Simulation summary

We ran PET-OMat-S (machine-learned potential) on La4MgCaSe5S in Pm, no. 6 and found that its compression modulus is 60 GPa. We ran PBEsol+DMFT on LiRuO2 in Pnnm and found that its largest lasting magnetic moment of any d shell in the paramagnetic regime is 0.263 Bohr magnetons, its max. d-shell μ_inst is 1.366 Bohr magnetons and its quasiparticle mass enhancement factor m*/m_b is 1.342. When Al2In2PAs3 in Cmm2, no. 35 is calculated with TASK (remark: doubtful), the electron band mass is 0.18 m₀. When Pb2CoGdSi in Fmm2, no. 42 is calculated with r²SCAN, the theoretical bandgap energy is 0.00 eV. When a freestanding sheet of Sn2O3 in R-3, no. 148 (layer number N = 1) is calculated with DFT-LDA, the reciprocal of the direction-averaged inverse hole effective mass is 1.191 m₀. When a (11-20) surface slab of Ag3Pt (~8 Å slab cut parallel to {110} of the cubic parent structure, with Mg occupying the outermost Ag sites) is calculated with HSE (remark: doubtful), the density of states N(E) averaged over approximately E_F ± 0.2 eV is 0.320 states/eV per atom. When HfCu2S3 in C2/m, no. 12 is calculated with DFT-LDA, the electron band mass is 0.87 m₀. When CoNi2Ir in P4/mmm is calculated with GGA-PBEsol, the density of states N(E) averaged over approximately E_F ± 0.4 eV is 1.340 states/eV per atom, the DOS spin polarization near E_F is -35.11 % and the largest atomic spin magnetic moment is 1.798 Bohr magnetons. When a C-on-As substitution in Al4N2PAs in P3m1, no. 156 (1/4 substitution) is calculated with DFT-LDA, the density of states N(E) averaged over approximately E_F ± 0.4 eV is 0.097 states/eV per atom. When a Sn4In2NiSc2(100) slab in Cmmm, no. 65 (6.3 Å slab) is calculated with HISS, the density of states N(E) averaged over approximately E_F ± 0.2 eV is 0.485 states/eV per atom. When a neutral O interstitial in Pt5Ag3 in Cm (32-atom cell) is calculated with r²SCAN, the density of states N(E) averaged over approximately E_F ± 0.4 eV is 0.675 states/eV per atom. When an IrRuSrSi2(100) slab in I-4m2, no. 119 (12.5 Å slab) is calculated with DFT-LDA, the WF is 4.22 eV.